Computed values

Rb2NbCl6 in Fm-3m, neutral native Nb interstitial (Nb(i)), calculated in a cell of 36 atoms by HSE => density of states within about 0.4 eV of the Fermi energy 0.260 states/eV per atom
RbEuO2 in R-3m, neutral native Eu interstitial (Eu(i)), relative to the pure elements, supercell of 28 atoms by GGA-PBEsol => defect formation energy 0.06 eV